Simulation summary

r2SCAN predicts that Ag migration by the interstitial mechanism in HfSiO4 in I41/amd (path: the lowest for long-range travel along one line, charge 0) (remark: a rival form or path lies close; the supercell may bias an open shell's anisotropy; it may have changed its form; not checked against measurements) has a migration barrier at a hydrostatic volume change of +1.5% of 0.106 eV, a migration barrier at -2% biaxial strain in the (001) plane of 0.042 eV and a migration barrier at +1% strain under uniaxial stress along [100] in the most favourable orientation of 0.146 eV.